Computed values

At the PBEsol on rescaled r²SCAN geometries level, a freestanding 0.67-nm-thick (110)-oriented thin film of Rh (space group Fm3̄m, no. 225) (5 atomic layers, with 9.8 H atoms/nm² adsorbed in an ordered layer on the top face) (remark: this method missed its lab check on elements' work functions) shows a work function Φ averaged over both faces of 4.70 eV. According to RPBE on rescaled r²SCAN geometries, a free-standing 0.62 nm thick (111) film of Cu (space group Fm-3m) (3 atomic layers, with 9 N atoms/nm² adsorbed in an ordered layer on the top face, 300 K, current along [10-1]) (remark: not checked against measurements) has a ballistic conductance per unit width of 5.30 G₀/nm, a ballistic conductance per unit area of 0.645 ×10¹⁵ S/m², a ratio of ballistic conductance per cross-sectional area to that of the bulk of 0.577, a bulk-normalized conductivity (CRTA, same τ as bulk) of 0.301 and a fraction of the adsorbate-free film's ballistic conductance along the same lattice direction of 0.532. According to r2SCAN, Zn on Si's site in alpha-quartz SiO2 (space group P3221) (net spin 1 μB at charge +1 and 0 μB at charge 0, in a metastable form at charge +1) (remark: it has rearranged away from the named sites; the same atoms are lower as another defect; the spin is unsure; from an extrapolated curve; such values missed their lab check) has an E_rel (q = +1, from the q = 0 geometry) of 0.81 eV. At the r2SCAN level, a Zn atom (bonded to 5 O; 3.81 Å from the defect) at an O vacancy holding one H (charge -1; as H on metal; the missing O was bonded to 1 In and 3 Ga; nearest metals Ga at 2.0 Å, Ga at 2.2 Å, Ga at 2.5 Å, In at 2.5 Å and In at 2.9 Å) in amorphous InGaZnO4 (remark: such values missed their lab check; a learned potential made the glass; metals trap two of the electrons, and in HSE06 such forms are almost never as stable as charge +1) shows a zinc-67 quadrupolar coupling C_Q of 16.5 MHz and an electric field gradient asymmetry parameter of 0.85.